Calculated properties

When RuCo7 in P-6m2 is calculated with SevenNet-l3i5 (machine-learned potential), the bulk modulus is 180 GPa.
We ran PBEsol on tetragonal intermetallic NiAgIr6 in P4/mmm, #123 and found that its bulk modulus is 315 GPa.
When rhombohedral intermetallic CuAgSn6 in R-3, #148 is calculated with SevenNet-l3i5 (machine-learned potential), the bulk modulus is 50 GPa.
When cubic magnesium titanium nitride (MgTi3N) in Pm-3m, #221 is calculated with r2SCAN, the bulk modulus is 149 GPa.
We ran PBEsol on rhombohedral nickel monoaluminide in R-3m, #166 and found that its bulk modulus is 158 GPa. When NiAl (Pm-3m) is measured, the bulk modulus is 166 GPa.
We ran r²SCAN+D3(BJ) on trigonal hafnium titanium sulfide (HfTi2S6) in P-31m, #162 and found that its bulk modulus is 43 GPa.
When trigonal intermetallic CaLaAg2Pb2 in P-3m1, #164 is calculated with PBEsol, the bulk modulus is 56 GPa.
We ran MACE-MPA-0 (machine-learned potential) on trigonal intermetallic CoAg3Sn4 in P-3m1, #164 and found that its bulk modulus is 62 GPa.